First-principles data

ZrSnS4 [No. 164], 1/1 SL
functional: HSE06+D3(BJ)
calculated energy gap: 1.76 eV

Sc3CuIn2Al3 [P-62m]
functional: PBEsol
E_form: -0.44 eV atom⁻¹